Relaxed structures from a DFT study of an adatom of Au on free-standing monolayer BiOCl

They can include metastable forms and reference structures, such as a clean host or a free molecule. Learned potentials proposed many of the starting structures, and made any amorphous part.

A slab (AuBi50Cl50O50, charge +2, net moment 1 μB), relaxed in r2SCAN+rVV10:
151
Lattice="19.2536 0 0 0 19.2536 0 0 0 21" pbc="T T F"
Cl 0 11.552 7.446
Cl 0 0.002 7.496
Cl 3.832 0.016 7.485
Cl 7.688 0.011 7.473
Cl 11.566 0.012 7.472
Cl 15.422 0.014 7.481
Cl 0.002 3.844 7.497
Cl 3.83 3.833 7.486
Cl 7.687 3.839 7.473
Cl 11.565 3.84 7.472
Cl 15.424 3.835 7.482
Cl 0.001 7.672 7.456
Cl 3.838 7.674 7.453
Cl 7.697 7.69 7.458
Cl 11.556 7.691 7.457
Cl 15.417 7.675 7.452
Cl 3.849 11.552 7.45
Cl 7.699 11.552 7.455
Cl 11.555 11.551 7.455
Cl 15.405 11.553 7.45
Cl 0.001 15.431 7.456
Cl 3.838 15.429 7.452
Cl 7.698 15.413 7.458
Cl 11.556 15.412 7.457
Cl 15.415 15.426 7.452
Bi 5.775 1.925 8.841
Bi 9.626 1.925 8.832
Bi 13.478 1.925 8.839
Bi 17.323 1.928 8.85
Bi 1.947 5.802 8.801
Bi 5.794 5.784 8.822
Bi 9.627 5.777 8.824
Bi 13.459 5.784 8.821
Bi 17.305 5.803 8.8
Bi 1.931 9.636 8.807
Bi 5.783 9.632 8.816
Bi 9.627 9.626 8.819
Bi 13.471 9.632 8.816
Bi 17.323 9.637 8.807
Bi 1.931 13.468 8.807
Bi 5.783 13.472 8.816
Bi 9.627 13.476 8.818
Bi 13.471 13.472 8.815
Bi 17.323 13.469 8.806
Bi 1.949 17.302 8.8
Bi 5.794 17.32 8.821
Bi 9.626 17.325 8.824
Bi 13.459 17.32 8.82
Bi 17.306 17.303 8.797
Bi 1.931 1.927 8.855
O 1.915 0.006 10.137
O 9.628 0.001 10.099
O 17.337 0.006 10.133
O 3.835 1.925 10.139
O 7.702 1.925 10.103
O 11.552 1.925 10.103
O 15.42 1.925 10.137
O 1.915 3.843 10.137
O 9.627 3.849 10.1
O 17.337 3.844 10.133
O 5.774 3.857 10.108
O 13.48 3.857 10.106
O 0 5.798 10.077
O 3.855 5.775 10.099
O 7.702 5.776 10.094
O 11.552 5.776 10.093
O 15.398 5.775 10.098
O 1.928 7.706 10.083
O 5.772 7.701 10.089
O 9.627 7.702 10.09
O 13.482 7.701 10.089
O 17.326 7.706 10.083
O 0 9.634 10.078
O 3.853 9.627 10.083
O 7.702 9.627 10.086
O 11.552 9.627 10.086
O 15.401 9.627 10.083
O 1.926 11.552 10.08
O 5.776 11.552 10.084
O 9.627 11.552 10.087
O 13.478 11.552 10.084
O 17.328 11.553 10.08
O 0 13.471 10.077
O 3.853 13.477 10.083
O 7.702 13.477 10.086
O 11.552 13.477 10.086
O 15.4 13.477 10.083
O 1.928 15.398 10.083
O 5.772 15.403 10.089
O 9.627 15.402 10.09
O 13.482 15.402 10.089
O 17.326 15.398 10.083
O -0.001 17.306 10.075
O 3.856 17.33 10.098
O 7.702 17.327 10.094
O 11.552 17.327 10.093
O 15.397 17.329 10.097
O 5.775 19.247 10.108
O 13.48 19.247 10.106
O 19.251 1.922 10.158
Bi -0.001 3.957 11.295
Bi 0 11.553 11.346
Bi -0.001 19.148 11.289
Bi 7.716 -0.001 11.375
Bi 11.538 3.85 11.374
Bi 3.902 3.89 11.368
Bi 7.716 3.851 11.375
Bi 15.352 3.889 11.366
Bi 0 7.74 11.356
Bi 3.854 7.719 11.353
Bi 7.705 7.705 11.362
Bi 11.548 7.705 11.361
Bi 15.4 7.719 11.353
Bi 3.856 11.552 11.355
Bi 7.704 11.551 11.357
Bi 11.55 11.552 11.357
Bi 15.398 11.553 11.355
Bi 0 15.365 11.356
Bi 3.855 15.385 11.352
Bi 7.707 15.397 11.361
Bi 11.548 15.397 11.361
Bi 15.4 15.387 11.352
Bi 3.904 19.216 11.369
Bi 15.352 19.216 11.366
Bi 11.539 19.252 11.374
Cl 5.79 1.923 12.741
Cl 9.628 1.926 12.738
Cl 13.469 1.925 12.74
Cl 1.897 5.774 12.734
Cl 5.764 5.775 12.736
Cl 9.626 5.778 12.729
Cl 13.49 5.775 12.736
Cl 17.358 5.772 12.735
Cl 1.92 9.627 12.718
Cl 5.768 9.625 12.719
Cl 9.627 9.629 12.72
Cl 13.486 9.626 12.719
Cl 17.334 9.628 12.718
Cl 1.92 13.476 12.717
Cl 5.766 13.479 12.719
Cl 9.627 13.477 12.72
Cl 13.486 13.478 12.719
Cl 17.334 13.477 12.717
Cl 1.895 17.331 12.733
Cl 5.764 17.33 12.736
Cl 9.628 17.326 12.729
Cl 13.488 17.328 12.735
Cl 17.355 17.331 12.733
Cl 2.286 1.922 13.42
Cl 16.981 1.923 13.417
Au 0.007 1.917 13.554

A slab (AuBi50Cl50O50, net moment 1 μB), relaxed in r2SCAN+rVV10:
151
Lattice="19.2536 0 0 0 19.2536 0 0 0 21" pbc="T T F"
Cl 3.842 -0.001 7.1
Cl 7.7 0.001 7.092
Cl 11.561 -0.001 7.107
Cl 3.848 3.846 7.089
Cl 11.557 3.849 7.096
Cl 15.409 3.842 7.108
Cl 19.247 3.838 7.106
Cl 7.701 3.85 7.089
Cl 3.85 7.701 7.084
Cl 7.703 7.7 7.084
Cl 11.555 7.701 7.089
Cl 15.403 7.702 7.093
Cl 19.25 7.703 7.087
Cl 3.849 11.553 7.082
Cl 7.703 11.551 7.083
Cl 11.558 11.554 7.09
Cl 15.404 11.562 7.1
Cl 19.248 11.559 7.092
Cl 3.846 15.408 7.092
Cl 7.701 15.405 7.087
Cl 11.563 15.408 7.106
Cl 15.404 15.412 7.126
Cl 19.245 15.411 7.117
Cl 15.405 19.25 7.147
Cl 19.242 19.247 7.125
Bi 1.927 1.931 8.488
Bi 5.775 1.926 8.478
Bi 9.626 1.928 8.481
Bi 13.471 1.931 8.502
Bi 17.326 1.924 8.52
Bi 1.927 5.778 8.477
Bi 5.776 5.777 8.473
Bi 9.624 5.779 8.476
Bi 13.473 5.778 8.481
Bi 17.332 5.778 8.48
Bi 1.928 9.626 8.472
Bi 5.778 9.626 8.469
Bi 9.626 9.627 8.473
Bi 13.477 9.629 8.478
Bi 17.328 9.629 8.476
Bi 1.932 13.471 8.475
Bi 5.778 13.476 8.472
Bi 9.626 13.476 8.477
Bi 13.473 13.478 8.487
Bi 17.332 13.484 8.493
Bi 1.922 17.325 8.493
Bi 5.776 17.329 8.476
Bi 9.627 17.325 8.481
Bi 13.484 17.33 8.52
Bi 17.327 17.335 8.54
O 5.777 0.001 9.744
O 9.623 0.001 9.745
O 3.852 1.925 9.748
O 7.7 1.928 9.744
O 1.932 3.856 9.745
O 5.775 3.853 9.74
O 9.622 3.856 9.744
O 0.004 5.786 9.742
O 3.852 5.779 9.74
O 7.7 5.779 9.739
O 11.548 5.781 9.744
O 15.404 5.78 9.745
O 1.929 7.704 9.738
O 5.777 7.702 9.736
O 9.625 7.703 9.739
O 13.477 7.703 9.744
O 17.328 7.705 9.743
O 0.001 9.627 9.737
O 3.853 9.626 9.735
O 7.701 9.626 9.736
O 11.551 9.627 9.74
O 15.402 9.627 9.744
O 1.931 11.549 9.739
O 5.777 11.549 9.735
O 9.624 11.55 9.74
O 13.478 11.551 9.748
O 17.327 11.551 9.749
O 0.008 13.467 9.747
O 3.855 13.473 9.74
O 7.699 13.474 9.739
O 11.547 13.47 9.745
O 1.937 15.396 9.747
O 5.777 15.402 9.738
O 9.617 15.399 9.742
O 3.854 17.33 9.749
O 7.699 17.329 9.744
O 1.924 0.001 9.761
O 13.446 0.005 9.773
O 17.345 -0.002 9.813
O 0.01 1.928 9.773
O 11.541 1.935 9.758
O 15.399 1.958 9.773
O 13.469 3.862 9.758
O 17.337 3.862 9.761
O 15.401 13.479 9.761
O 13.473 15.393 9.772
O 17.334 15.396 9.788
O 0.008 17.323 9.786
O 11.54 17.322 9.761
O 15.403 17.311 9.811
Bi 0.03 0.013 11.032
Bi 3.862 -0.001 11.018
Bi 7.698 0 11.01
Bi 11.531 -0.001 11.021
Bi 0.001 3.863 11.027
Bi 3.852 3.854 11.009
Bi 7.698 3.854 11.009
Bi 11.543 3.858 11.016
Bi 15.4 3.875 11.021
Bi 0.003 7.704 11.006
Bi 3.853 7.703 11.005
Bi 7.7 7.703 11.005
Bi 11.55 7.705 11.009
Bi 15.403 7.707 11.009
Bi 0.002 11.544 11.01
Bi 3.855 11.548 11.004
Bi 15.404 11.545 11.017
Bi 7.7 11.55 11.005
Bi 11.55 11.551 11.009
Bi 0.027 15.378 11.029
Bi 3.86 15.4 11.01
Bi 7.701 15.401 11.006
Bi 11.542 15.4 11.026
Bi 15.394 15.377 11.031
Bi 15.375 0.032 11.073
Cl 1.94 1.935 12.412
Cl 5.778 1.926 12.398
Cl 9.612 1.935 12.404
Cl 13.471 1.934 12.412
Cl 17.368 2 12.418
Cl 1.935 5.788 12.399
Cl 5.777 5.781 12.394
Cl 9.622 5.783 12.397
Cl 13.472 5.79 12.404
Cl 17.338 5.795 12.403
Cl 1.93 9.626 12.394
Cl 5.777 9.625 12.392
Cl 9.623 9.625 12.394
Cl 13.478 9.624 12.398
Cl 17.329 9.626 12.397
Cl 17.34 13.446 12.41
Cl 1.937 13.466 12.404
Cl 5.777 13.472 12.394
Cl 9.614 13.467 12.399
Cl 13.465 13.462 12.411
Cl 1.955 17.316 12.411
Cl 5.777 17.329 12.398
Cl 9.606 17.321 12.404
Cl 13.399 17.29 12.418
Cl 17.442 17.211 12.535
Au 15.878 18.78 13.918

A slab (AuBi50Cl50O50, net moment 1 μB), relaxed in r2SCAN+rVV10:
151
Lattice="19.2536 0 0 0 19.2536 0 0 0 21" pbc="T T F"
Cl 11.56 0 7.109
Cl 15.405 -0.001 7.147
Cl 19.241 0.001 7.126
Cl 3.844 3.841 7.094
Cl 7.701 3.844 7.089
Cl 11.563 3.841 7.108
Cl 15.406 3.836 7.126
Cl 19.245 3.838 7.119
Cl 3.849 7.697 7.085
Cl 7.702 7.697 7.086
Cl 11.558 7.694 7.092
Cl 15.403 7.688 7.103
Cl 19.247 7.692 7.095
Cl 7.702 11.55 7.086
Cl 11.554 11.548 7.091
Cl 15.401 11.548 7.095
Cl 19.249 11.548 7.089
Cl 3.85 11.55 7.086
Cl 3.847 15.406 7.092
Cl 7.7 15.403 7.091
Cl 11.555 15.404 7.097
Cl 15.404 15.409 7.109
Cl 19.247 15.41 7.107
Cl 3.84 19.251 7.102
Cl 7.7 19.251 7.095
Bi 1.919 1.926 8.496
Bi 5.774 1.922 8.478
Bi 9.624 1.926 8.481
Bi 13.48 1.921 8.52
Bi 17.323 1.918 8.541
Bi 1.93 5.778 8.478
Bi 5.776 5.776 8.475
Bi 9.625 5.775 8.48
Bi 13.472 5.774 8.49
Bi 17.331 5.768 8.496
Bi 1.927 9.625 8.475
Bi 5.777 9.625 8.472
Bi 9.625 9.624 8.476
Bi 13.475 9.622 8.48
Bi 17.328 9.623 8.478
Bi 1.927 13.473 8.479
Bi 5.775 13.473 8.476
Bi 9.624 13.472 8.478
Bi 13.474 13.473 8.482
Bi 17.332 13.474 8.482
Bi 1.926 17.32 8.49
Bi 5.774 17.323 8.48
Bi 9.624 17.321 8.482
Bi 13.471 17.319 8.501
Bi 17.327 17.329 8.521
O 7.698 1.922 9.745
O 5.775 3.849 9.74
O 1.936 3.855 9.749
O 9.617 3.851 9.744
O 0.007 5.784 9.75
O 3.854 5.778 9.742
O 7.698 5.776 9.741
O 11.547 5.78 9.747
O 1.93 7.703 9.742
O 5.777 7.701 9.737
O 9.623 7.7 9.742
O 0 9.624 9.74
O 3.853 9.625 9.737
O 7.7 9.624 9.738
O 11.55 9.623 9.742
O 15.402 9.624 9.747
O 1.928 11.546 9.741
O 5.776 11.548 9.738
O 9.624 11.547 9.741
O 13.475 11.547 9.746
O 17.327 11.547 9.745
O 0.003 13.465 9.743
O 3.852 13.471 9.742
O 7.699 13.472 9.741
O 11.546 13.469 9.746
O 15.402 13.47 9.746
O 1.932 15.395 9.747
O 5.775 15.398 9.742
O 9.621 15.395 9.746
O 7.699 17.324 9.746
O 5.775 19.25 9.747
O 9.622 19.25 9.747
O 0.006 1.928 9.789
O 3.852 1.921 9.751
O 11.54 1.929 9.762
O 15.403 1.938 9.812
O 13.473 3.857 9.775
O 17.334 3.855 9.788
O 15.4 5.771 9.764
O 13.477 7.7 9.75
O 17.326 7.7 9.751
O 13.467 15.389 9.759
O 17.335 15.388 9.762
O 0.009 17.321 9.774
O 3.851 17.325 9.75
O 11.54 17.315 9.759
O 15.398 17.293 9.773
O 1.923 19.248 9.763
O 13.444 19.246 9.772
O 17.344 19.25 9.813
Bi 3.858 3.85 11.013
Bi 7.698 3.85 11.008
Bi 11.54 3.849 11.028
Bi 0.022 3.872 11.031
Bi 15.389 3.875 11.034
Bi 0.002 7.707 11.013
Bi 3.853 7.702 11.007
Bi 7.699 7.7 11.008
Bi 11.548 7.7 11.011
Bi 15.403 7.708 11.019
Bi 0.001 11.548 11.008
Bi 3.852 11.547 11.007
Bi 7.699 11.547 11.008
Bi 11.549 11.547 11.011
Bi 15.402 11.545 11.012
Bi 0.002 15.39 11.028
Bi 3.851 15.396 11.011
Bi 7.698 15.397 11.011
Bi 11.544 15.393 11.018
Bi 15.402 15.377 11.021
Bi 0.027 19.239 11.033
Bi 7.696 19.25 11.012
Bi 3.858 19.251 11.019
Bi 11.527 19.251 11.021
Bi 15.369 19.22 11.07
Cl 1.954 1.934 12.412
Cl 5.777 1.922 12.4
Cl 9.609 1.93 12.405
Cl 13.404 1.961 12.419
Cl 1.939 5.787 12.406
Cl 5.777 5.778 12.397
Cl 9.615 5.782 12.401
Cl 13.466 5.786 12.413
Cl 17.341 5.803 12.412
Cl 1.931 9.625 12.397
Cl 5.777 9.625 12.395
Cl 9.622 9.624 12.396
Cl 13.476 9.625 12.4
Cl 17.327 9.625 12.4
Cl 1.935 13.462 12.401
Cl 5.777 13.469 12.396
Cl 9.618 13.466 12.399
Cl 13.469 13.459 12.406
Cl 17.335 13.455 12.405
Cl 17.37 17.246 12.421
Cl 1.939 17.313 12.413
Cl 5.778 17.325 12.4
Cl 9.612 17.317 12.406
Cl 13.468 17.315 12.413
Cl 17.444 2.035 12.533
Au 15.871 0.45 13.915

A slab (AuBi50Cl50O50, net moment 1 μB), relaxed in r2SCAN+rVV10:
151
Lattice="19.2536 0 0 0 19.2536 0 0 0 21" pbc="T T F"
Cl 7.688 0.01 7.446
Cl 11.566 0.011 7.446
Cl 7.688 3.839 7.446
Cl 11.566 3.84 7.446
Cl 0.001 7.679 7.427
Cl 3.846 7.682 7.426
Cl 7.7 7.691 7.429
Cl 11.554 7.691 7.429
Cl 15.408 7.681 7.426
Cl -0.001 11.552 7.418
Cl 3.851 11.552 7.42
Cl 7.702 11.552 7.426
Cl 11.551 11.552 7.426
Cl 15.402 11.552 7.42
Cl -0.001 15.423 7.428
Cl 3.846 15.422 7.427
Cl 7.7 15.413 7.429
Cl 11.553 15.413 7.429
Cl 15.406 15.422 7.427
Cl 0 0.001 7.47
Cl 3.84 0.009 7.457
Cl 15.414 0.01 7.457
Cl 0.001 3.846 7.469
Cl 3.841 3.84 7.456
Cl 15.415 3.838 7.457
Bi 5.77 1.925 8.842
Bi 9.626 1.925 8.829
Bi 13.481 1.925 8.843
Bi 1.947 5.795 8.805
Bi 5.792 5.785 8.819
Bi 9.626 5.776 8.826
Bi 13.46 5.785 8.82
Bi 17.304 5.796 8.806
Bi 1.931 9.634 8.806
Bi 5.784 9.63 8.815
Bi 9.626 9.627 8.816
Bi 13.47 9.63 8.815
Bi 17.323 9.635 8.806
Bi 1.93 13.471 8.807
Bi 5.784 13.474 8.815
Bi 9.627 13.476 8.816
Bi 13.47 13.474 8.815
Bi 17.322 13.471 8.807
Bi 1.949 17.309 8.806
Bi 5.793 17.319 8.82
Bi 9.626 17.328 8.827
Bi 13.46 17.319 8.82
Bi 17.306 17.31 8.807
Bi 1.924 1.925 8.856
Bi 17.329 1.926 8.857
O 9.626 0.002 10.095
O 3.834 1.925 10.137
O 7.699 1.925 10.097
O 11.554 1.925 10.098
O 15.418 1.925 10.138
O 9.626 3.849 10.094
O 1.931 3.853 10.122
O 5.774 3.857 10.102
O 13.479 3.856 10.103
O 17.323 3.852 10.123
O 0 5.806 10.062
O 3.858 5.778 10.093
O 7.702 5.777 10.09
O 11.551 5.777 10.09
O 15.395 5.777 10.093
O 1.932 7.708 10.076
O 5.778 7.705 10.082
O 9.627 7.701 10.084
O 13.476 7.705 10.083
O 17.321 7.708 10.075
O -0.001 9.631 10.068
O 3.853 9.63 10.074
O 7.703 9.627 10.081
O 11.551 9.627 10.081
O 15.4 9.63 10.075
O 1.927 11.552 10.072
O 5.78 11.552 10.077
O 9.627 11.552 10.08
O 13.474 11.552 10.077
O 17.326 11.552 10.072
O 0 13.473 10.068
O 3.853 13.473 10.075
O 7.703 13.476 10.081
O 11.551 13.477 10.081
O 15.4 13.474 10.075
O 1.933 15.396 10.077
O 5.778 15.399 10.083
O 9.626 15.402 10.085
O 13.475 15.399 10.083
O 17.32 15.396 10.076
O 0 17.297 10.063
O 3.859 17.325 10.094
O 7.703 17.327 10.091
O 11.55 17.327 10.091
O 15.394 17.326 10.094
O 5.774 19.247 10.103
O 13.478 19.247 10.103
O 1.931 19.25 10.123
O 17.323 19.25 10.123
O 0.001 1.925 10.153
Bi 0 3.952 11.296
Bi -0.001 7.735 11.343
Bi 3.852 7.719 11.347
Bi 7.703 7.706 11.35
Bi 15.4 7.72 11.347
Bi 0 11.553 11.337
Bi 3.855 11.552 11.341
Bi 7.704 11.552 11.347
Bi 11.549 11.552 11.347
Bi 15.399 11.553 11.341
Bi 0 15.371 11.344
Bi 3.853 15.385 11.348
Bi 15.4 15.386 11.348
Bi 0.001 19.152 11.296
Bi 7.712 0.001 11.365
Bi 11.541 0.001 11.365
Bi 7.711 3.85 11.364
Bi 11.541 3.849 11.365
Bi 3.891 3.89 11.357
Bi 15.359 3.89 11.358
Bi 11.549 7.706 11.35
Bi 7.704 15.397 11.35
Bi 11.549 15.397 11.351
Bi 3.893 19.215 11.358
Bi 15.36 19.215 11.358
Cl 1.91 5.789 12.747
Cl 5.771 5.777 12.748
Cl 9.627 5.778 12.745
Cl 13.483 5.777 12.749
Cl 17.345 5.788 12.747
Cl 1.918 9.629 12.731
Cl 5.772 9.63 12.735
Cl 9.627 9.628 12.736
Cl 13.482 9.629 12.735
Cl 17.333 9.629 12.731
Cl 1.92 13.472 12.731
Cl 5.772 13.473 12.735
Cl 9.626 13.476 12.736
Cl 13.481 13.474 12.735
Cl 17.333 13.473 12.731
Cl 1.909 17.313 12.748
Cl 5.77 17.326 12.749
Cl 9.626 17.327 12.745
Cl 13.481 17.326 12.749
Cl 17.343 17.313 12.748
Cl 5.798 1.925 12.754
Cl 9.627 1.926 12.751
Cl 13.454 1.925 12.755
Cl 2.288 1.924 13.426
Cl 16.962 1.923 13.434
Au -0.002 1.923 13.582

A slab (AuBi50Cl50O50, charge +1), relaxed in r2SCAN+rVV10:
151
Lattice="19.2536 0 0 0 19.2536 0 0 0 21" pbc="T T F"
Cl 0.001 7.68 7.431
Cl 3.847 7.683 7.43
Cl 7.7 7.691 7.434
Cl 11.554 7.69 7.434
Cl 15.408 7.681 7.43
Cl -0.001 11.551 7.422
Cl 3.852 11.552 7.425
Cl 7.703 11.552 7.431
Cl 11.551 11.552 7.431
Cl 15.401 11.551 7.425
Cl -0.001 15.423 7.431
Cl 3.846 15.421 7.43
Cl 7.7 15.413 7.434
Cl 11.553 15.413 7.434
Cl 15.407 15.422 7.43
Cl 0 0.001 7.473
Cl 3.84 0.01 7.459
Cl 7.688 0.011 7.45
Cl 11.566 0.011 7.45
Cl 15.414 0.01 7.462
Cl 0.002 3.847 7.473
Cl 3.841 3.84 7.459
Cl 7.688 3.839 7.45
Cl 11.566 3.84 7.45
Cl 15.416 3.839 7.461
Bi 1.922 1.925 8.843
Bi 5.769 1.925 8.831
Bi 9.626 1.925 8.819
Bi 13.483 1.925 8.832
Bi 17.33 1.926 8.847
Bi 1.947 5.796 8.793
Bi 5.792 5.784 8.808
Bi 9.626 5.775 8.816
Bi 13.459 5.785 8.809
Bi 17.304 5.796 8.795
Bi 1.931 9.634 8.796
Bi 5.784 9.63 8.805
Bi 9.626 9.628 8.807
Bi 13.469 9.63 8.806
Bi 17.323 9.634 8.796
Bi 1.931 13.47 8.796
Bi 5.784 13.474 8.805
Bi 9.627 13.476 8.807
Bi 13.47 13.474 8.806
Bi 17.323 13.47 8.796
Bi 1.948 17.308 8.794
Bi 5.793 17.319 8.809
Bi 9.627 17.328 8.816
Bi 13.46 17.319 8.809
Bi 17.306 17.309 8.795
O 9.627 0.002 10.088
O 0.002 1.925 10.146
O 3.832 1.925 10.129
O 7.698 1.925 10.09
O 11.554 1.925 10.091
O 15.42 1.925 10.13
O 9.626 3.848 10.088
O 1.93 3.853 10.113
O 5.772 3.856 10.095
O 13.479 3.857 10.096
O 17.325 3.853 10.116
O 0.001 5.806 10.055
O 3.858 5.777 10.085
O 7.702 5.775 10.083
O 11.55 5.775 10.083
O 15.396 5.777 10.085
O 1.933 7.708 10.068
O 5.778 7.704 10.075
O 9.626 7.701 10.078
O 13.475 7.704 10.076
O 17.321 7.708 10.068
O 0 9.631 10.061
O 3.853 9.63 10.068
O 7.703 9.626 10.075
O 11.55 9.626 10.075
O 15.4 9.63 10.069
O 1.927 11.552 10.065
O 5.78 11.552 10.071
O 9.627 11.552 10.074
O 13.473 11.552 10.071
O 17.326 11.552 10.065
O 0 13.472 10.06
O 3.853 13.473 10.068
O 7.702 13.477 10.075
O 11.551 13.477 10.075
O 15.4 13.474 10.068
O 1.933 15.396 10.068
O 5.778 15.4 10.075
O 9.626 15.403 10.078
O 13.475 15.4 10.076
O 17.32 15.396 10.068
O 0 17.298 10.055
O 3.858 17.326 10.085
O 7.702 17.329 10.083
O 11.551 17.328 10.083
O 15.395 17.326 10.085
O 1.93 19.25 10.113
O 5.772 19.247 10.095
O 13.479 19.247 10.096
O 17.325 19.251 10.116
Bi 0.001 3.954 11.291
Bi -0.001 7.735 11.338
Bi 3.852 7.719 11.342
Bi 7.703 7.706 11.346
Bi 11.549 7.706 11.346
Bi 15.4 7.72 11.343
Bi 0 11.552 11.332
Bi 3.855 11.552 11.337
Bi 7.704 11.552 11.344
Bi 11.549 11.552 11.344
Bi 15.399 11.552 11.337
Bi 0 15.37 11.338
Bi 3.853 15.385 11.342
Bi 7.704 15.398 11.346
Bi 11.55 15.397 11.346
Bi 15.401 15.385 11.343
Bi 0.001 19.15 11.291
Bi 7.711 0.001 11.359
Bi 11.541 0 11.36
Bi 7.711 3.85 11.359
Bi 11.541 3.849 11.36
Bi 3.891 3.89 11.351
Bi 15.359 3.892 11.352
Bi 3.891 19.214 11.351
Bi 15.36 19.213 11.352
Cl 5.791 1.924 12.735
Cl 9.626 1.925 12.734
Cl 13.46 1.925 12.737
Cl 1.909 5.788 12.73
Cl 5.769 5.775 12.731
Cl 9.626 5.775 12.727
Cl 13.485 5.774 12.732
Cl 17.346 5.788 12.73
Cl 1.919 9.628 12.714
Cl 5.772 9.629 12.718
Cl 9.627 9.627 12.719
Cl 13.481 9.628 12.718
Cl 17.333 9.628 12.714
Cl 1.919 13.474 12.714
Cl 5.772 13.475 12.718
Cl 9.626 13.477 12.719
Cl 13.481 13.475 12.718
Cl 17.334 13.474 12.713
Cl 1.907 17.314 12.73
Cl 5.768 17.328 12.731
Cl 9.626 17.329 12.727
Cl 13.484 17.329 12.732
Cl 17.345 17.313 12.73
Cl 2.278 1.924 13.428
Cl 16.968 1.924 13.417
Au 19.249 1.924 13.578

A slab (AuBi50Cl50O50, charge +1), relaxed in HSE06:
151
Lattice="19.2772 0 0 0 19.2772 0 0 0 21" pbc="T T F"
Cl 0 0.004 7.434
Cl 3.843 0.011 7.42
Cl 7.695 0.011 7.406
Cl 11.583 0.011 7.406
Cl 15.434 0.01 7.419
Cl 0.001 3.849 7.433
Cl 3.843 3.843 7.42
Cl 7.695 3.845 7.406
Cl 11.583 3.845 7.406
Cl 15.436 3.844 7.419
Cl 0 7.684 7.387
Cl 3.848 7.686 7.385
Cl 7.708 7.698 7.386
Cl 11.57 7.697 7.386
Cl 15.43 7.685 7.384
Cl 0 11.566 7.373
Cl 3.856 11.566 7.377
Cl 7.712 11.566 7.383
Cl 11.565 11.566 7.383
Cl 15.421 11.566 7.376
Cl 0 15.448 7.387
Cl 3.849 15.447 7.385
Cl 7.708 15.435 7.386
Cl 11.569 15.435 7.386
Cl 15.428 15.446 7.384
Bi 1.921 1.928 8.821
Bi 5.772 1.928 8.8
Bi 9.638 1.928 8.783
Bi 13.504 1.928 8.799
Bi 17.355 1.929 8.821
Bi 1.951 5.801 8.762
Bi 5.802 5.793 8.773
Bi 9.638 5.783 8.78
Bi 13.474 5.794 8.773
Bi 17.325 5.803 8.762
Bi 1.934 9.646 8.757
Bi 5.792 9.642 8.768
Bi 9.638 9.641 8.77
Bi 13.485 9.643 8.768
Bi 17.344 9.646 8.757
Bi 1.933 13.488 8.758
Bi 5.792 13.491 8.768
Bi 9.639 13.492 8.77
Bi 13.486 13.491 8.768
Bi 17.344 13.488 8.757
Bi 1.952 17.333 8.763
Bi 5.802 17.34 8.773
Bi 9.639 17.35 8.78
Bi 13.475 17.339 8.772
Bi 17.326 17.333 8.762
O 9.639 0.003 10.044
O 7.709 1.928 10.047
O 11.569 1.928 10.048
O 9.639 3.853 10.044
O 0 5.807 10.02
O 3.864 5.783 10.044
O 7.712 5.783 10.039
O 11.565 5.783 10.038
O 15.414 5.783 10.044
O 1.936 7.718 10.023
O 5.785 7.714 10.03
O 9.639 7.711 10.033
O 13.492 7.714 10.03
O 17.342 7.718 10.023
O 0 9.644 10.014
O 3.858 9.643 10.022
O 7.712 9.639 10.029
O 11.565 9.638 10.029
O 15.419 9.643 10.022
O 1.929 11.566 10.017
O 5.787 11.566 10.025
O 9.639 11.566 10.027
O 13.49 11.566 10.025
O 17.348 11.567 10.017
O 0 13.489 10.014
O 3.858 13.49 10.022
O 7.712 13.494 10.029
O 11.565 13.494 10.029
O 15.419 13.49 10.022
O 1.936 15.415 10.023
O 5.786 15.418 10.03
O 9.639 15.422 10.033
O 13.492 15.418 10.03
O 17.341 15.415 10.023
O 0 17.325 10.02
O 3.864 17.35 10.045
O 7.713 17.35 10.039
O 11.565 17.35 10.039
O 15.413 17.35 10.044
O 0 1.927 10.112
O 3.839 1.928 10.093
O 15.439 1.928 10.092
O 1.929 3.858 10.081
O 5.779 3.862 10.055
O 13.498 3.862 10.055
O 17.348 3.858 10.08
O 1.929 19.274 10.081
O 5.779 19.271 10.056
O 13.498 19.271 10.055
O 17.348 19.274 10.08
Bi -0.002 3.966 11.247
Bi -0.001 19.168 11.247
Bi 7.723 0.003 11.309
Bi 11.555 0.002 11.309
Bi 3.902 3.9 11.304
Bi 7.722 3.853 11.309
Bi 11.554 3.853 11.309
Bi 15.373 3.9 11.304
Bi 0 7.748 11.288
Bi 3.856 7.731 11.29
Bi 7.713 7.716 11.293
Bi 11.563 7.716 11.292
Bi 15.42 7.732 11.29
Bi 0 11.567 11.276
Bi 3.86 11.567 11.282
Bi 7.714 11.566 11.291
Bi 11.564 11.567 11.291
Bi 15.418 11.567 11.282
Bi 0 15.387 11.288
Bi 3.856 15.402 11.29
Bi 7.714 15.417 11.292
Bi 11.564 15.417 11.292
Bi 15.422 15.402 11.29
Bi 3.904 19.233 11.305
Bi 15.374 19.233 11.304
Cl 5.813 1.927 12.696
Cl 9.639 1.928 12.693
Cl 13.466 1.928 12.696
Cl 1.914 5.812 12.688
Cl 5.777 5.782 12.69
Cl 9.639 5.784 12.685
Cl 13.503 5.782 12.69
Cl 17.366 5.811 12.688
Cl 1.922 9.641 12.67
Cl 5.78 9.643 12.674
Cl 9.639 9.64 12.675
Cl 13.498 9.642 12.674
Cl 17.355 9.641 12.67
Cl 1.922 13.491 12.67
Cl 5.779 13.49 12.674
Cl 9.639 13.492 12.675
Cl 13.498 13.489 12.674
Cl 17.355 13.491 12.67
Cl 1.912 17.32 12.688
Cl 9.639 17.349 12.685
Cl 17.364 17.319 12.688
Cl 5.776 17.351 12.69
Cl 13.501 17.35 12.69
Cl 2.282 1.928 13.441
Cl 17.006 1.927 13.43
Au 0.006 1.927 13.627
